First-principles data

Formula, Symmetry, System, Theory, Remark, Result
PaCu4Al8, I4/mmm, -, DFT-r2SCAN, -, magnetization M 0.0 μB/atom
Dy5Pd2Pb, No. 140, -, DFT-r2SCAN, 4f levels left out, computed band-gap energy 0.0 eV
Pr2Co2Si2Cl, No. 115, -, DFT-r2SCAN, -, formation energy -1.1 eV atom⁻¹
NiThN2, I4/mcm, "neutral N vacancy, N-rich", DFT-r2SCAN, -, defect formation enthalpy ΔHf 1.0 eV
LiInI2, I41/amd, -, r2SCAN+rVV10, -, magnetization M 0.0 μB/atom
Th3Ga4, No. 71, -, DFT-PBE, -, magnetization M 0.0 μB/atom
KAuTe, No. 194, -, r2SCAN+rVV10, -, magnetization M 0.0 μB/atom
vacancy on a four-coordinated site in HfO2 for Δμ(O) = −4 eV, -, -, "VASP (HSE06 single points, Freysoldt)", Fermi level 2 eV below the conduction edge, ΔEf 2.55 eV
"doped diamond (C) sample (dopant B, dopant density 10^19/cm³, growth temp. 1700 °C)", -, -, HSE06 (33% exact exchange in cubic BN) defect energies in mass action, "in holes, at the solubility limit", log₁₀ of the upper limit on doping in cm⁻³ 18.43
TbCo2P2, I4/mmm, (001) surface, RPBE, -, Ead of C using RPBE 2.15 eV; ΔE_ads(CH3) at the RPBE level 0.39 eV; RPBE ΔΔE_ads (C − CH3) 1.75 eV
NaVN2, No. 122, -, DFT-r2SCAN, -, formation energy -0.9 eV atom⁻¹
ordered Ta0.8Nb0.2C, No. 87, -, DFT-r2SCAN, -, magnetization M 0.0 μB/atom
HfPdAs, P-62m, -, DFT-r2SCAN, -, density 11.73 g/cc; energy relative to competing phases 111 meV atom⁻¹; cohesive energy 5.27 eV atom⁻¹; density of states at the Fermi energy 0.55 per eV per atom
BiZrF7, No. 4, -, DFT-r2SCAN, -, magnetization M 0.0 μB/atom
LaNiAl4, No. 63, -, DFT-r2SCAN, -, computed band-gap energy 0.0 eV
"CuGaSe2:Zn ([Zn] = 10^15 cm⁻³, growth temperature 370 °C, anion share 1, Cu share 0.9)", -, -, VASP (PBEsol with hybrid band edges), -, decimal logarithm of the hole number density per cubic centimetre 16.61; acceptor transition level relative to the VBM 0.0408 eV; log10 of the number of compensating elementary charges per cm³ 19.03; supersaturation Δμ -0.847 eV